DFT results

* YScO3 (R3c), (11-20) surface, 11.1 Å film: DFT-LDA (remark: doubtful: it includes the strain energy of another functional's geometry) surface energy 1.57 J/m2
* MgCuSn (F-43m), (1 1 0)-oriented surface, 6.6 Å thin film: DFT-LDA (remark: doubtful: it includes the strain energy of another functional's geometry) surface energy 1.06 J/m2